Calculated properties

HISS run on baddeleyite-type hafnium dioxide, interstitial C, total magnetic moment 0 μB for q = +2 and 1 μB for q = +1 (remark: the host also self-traps holes; such values missed their lab check) finished: vertical emission energy for radiative hole capture at charge state +1 = 2.35 eV, Franck-Condon photoionization energy for hole release from charge +2 = 5.61 eV